DFT results

formula; space group; case; method; remark; result
NbSi4C3Ge2; P3m1; P = 9 GPa; WC; -; electronic DOS in a window of about ±0.2 eV centered on the Fermi energy 0.354 states/eV per atom
MnVNP; Cc; (001) in-plane biaxial strain of -1.6%; rev-vdW-DF2; doubtful: the average over energy may be far from the value at the Fermi level itself, and can even change the other way; electronic DOS in a window of about ±0.4 eV centered on the Fermi energy 0.771 states/eV per atom